formula, symmetry, functional, result
C10H18N2O2, P-1, r2SCAN+rVV10, elastic constant C44 7.4 GPa; elastic constant C55 5.2 GPa; elastic constant C66 5.7 GPa; elastic constant C14 0.6 GPa; elastic constant C15 -4.2 GPa; elastic constant C16 -1.8 GPa
ScRhIrSn, I-4m2, r2SCAN, elastic constant C11 286 GPa; elastic constant C12 134 GPa; elastic constant C13 141 GPa; elastic constant C33 282 GPa; elastic constant C44 98.3 GPa; elastic constant C66 130 GPa
Y3ScP4, P2/c, r2SCAN, elastic constant C11 174 GPa; elastic constant C12 45.2 GPa; elastic constant C13 57.0 GPa; elastic constant C22 173 GPa; elastic constant C23 57.1 GPa; elastic constant C33 162 GPa
CrWO4, #14, r2SCAN+U, elastic constant C11 369 GPa; elastic constant C12 191 GPa; elastic constant C13 157 GPa; elastic constant C22 306 GPa; elastic constant C23 185 GPa; elastic constant C33 446 GPa
Tb3Co2Ge4, #12, r2SCAN, elastic constant C46 8.8 GPa
Rh4Cu, #87, r2SCAN, elastic constant C16 -37.1 GPa
Zr2MnSi2, #12, r2SCAN, elastic constant C46 0.9 GPa
CuFe2(P2O7)2, #14, r2SCAN+U, elastic constant C44 38.0 GPa; elastic constant C55 37.8 GPa; elastic constant C66 49.6 GPa; elastic constant C15 -19.2 GPa; elastic constant C25 -8.3 GPa; elastic constant C35 -6.0 GPa
Y6PSe5, #12, r2SCAN, elastic constant C11 136 GPa; elastic constant C12 44.7 GPa; elastic constant C13 59.8 GPa; elastic constant C22 134 GPa; elastic constant C23 62.1 GPa; elastic constant C33 118 GPa
MgCo2IrC, #123, r2SCAN, elastic constant C11 315 GPa; elastic constant C12 114 GPa; elastic constant C13 88.3 GPa; elastic constant C33 516 GPa; elastic constant C44 83.7 GPa; elastic constant C66 80.5 GPa
Y3RuPt2InSn2, #38, r2SCAN, elastic constant C11 123 GPa; elastic constant C12 100 GPa; elastic constant C13 97.5 GPa; elastic constant C22 175 GPa; elastic constant C23 79.9 GPa; elastic constant C33 180 GPa
ScWMo4, #12, r2SCAN, elastic constant C44 83.2 GPa; elastic constant C55 98.4 GPa; elastic constant C66 84.5 GPa; elastic constant C15 11.4 GPa; elastic constant C25 9.4 GPa; elastic constant C35 -15.7 GPa
PtAlTaO6, P42nm, r2SCAN, elastic constant C11 317 GPa; elastic constant C12 235 GPa; elastic constant C13 167 GPa; elastic constant C33 465 GPa; elastic constant C44 115 GPa; elastic constant C66 231 GPa
Y4Ni4Ga, C2/m, r2SCAN, elastic constant C44 28.9 GPa; elastic constant C55 35.3 GPa; elastic constant C66 29.9 GPa; elastic constant C15 3.7 GPa; elastic constant C25 -2.7 GPa; elastic constant C35 -2.9 GPa
Bi3CuO6, P2/m, r2SCAN, elastic constant C11 109 GPa; elastic constant C12 71.6 GPa; elastic constant C13 64.6 GPa; elastic constant C22 246 GPa; elastic constant C23 45.8 GPa; elastic constant C33 175 GPa
La2GaSi, #38, r2SCAN, elastic constant C11 117 GPa; elastic constant C12 33.0 GPa; elastic constant C13 25.1 GPa; elastic constant C22 106 GPa; elastic constant C23 41.8 GPa; elastic constant C33 113 GPa
Sc2Hf3ZrN6, #12, r2SCAN, elastic constant C11 493 GPa; elastic constant C12 127 GPa; elastic constant C13 142 GPa; elastic constant C22 492 GPa; elastic constant C23 143 GPa; elastic constant C33 471 GPa
C18H12N2O4Zn, #2, r2SCAN+rVV10, elastic constant C45 -1.0 GPa; elastic constant C46 0.4 GPa; elastic constant C56 1.2 GPa
YScMn2Ge2C, #8, r2SCAN, elastic constant C46 4.1 GPa
Sr6N3I2Cl, P-3m1, r2SCAN+rVV10, elastic constant C11 98.1 GPa; elastic constant C12 31.0 GPa; elastic constant C13 26.9 GPa; elastic constant C33 90.3 GPa; elastic constant C44 29.6 GPa; elastic constant C14 -6.8 GPa
D019 Zr3Al, -, r2SCAN, elastic constant C11 159 GPa; elastic constant C12 84.0 GPa; elastic constant C13 60.8 GPa; elastic constant C33 185 GPa; elastic constant C44 55.7 GPa
NbV3Mo, #12, r2SCAN, elastic constant C44 50.1 GPa; elastic constant C55 69.1 GPa; elastic constant C66 44.9 GPa; elastic constant C15 7.3 GPa; elastic constant C25 -18.0 GPa; elastic constant C35 6.2 GPa
Sr3Sn5, #63, r2SCAN, elastic constant C11 61.4 GPa; elastic constant C12 23.0 GPa; elastic constant C13 19.8 GPa; elastic constant C22 63.9 GPa; elastic constant C23 18.0 GPa; elastic constant C33 74.9 GPa
FeOCl-type zirconium nitride chloride, -, r2SCAN+rVV10, elastic constant C44 12.7 GPa; elastic constant C55 16.6 GPa; elastic constant C66 87.2 GPa